DFT results

We ran r2SCAN+rVV10 on one HF molecule in fluorosilicate glass (SiOF) with 7% F (modelled as Si36F8O68) (at one cell's bottleneck, in a ring of 6 Si and 6 O atoms, centred 2.26 Å from the nearest atom of the undisturbed glass, closest contact H to O 1.56 Å, at the transition state) (remark: the glass is a bond-switching model) and found that its Bader charge of the molecule is -0.06 e, its bond length in the molecule is 0.954 Å, its largest displacement of an atom of the glass is 0.33 Å and its strain energy of the glass is 0.23 eV.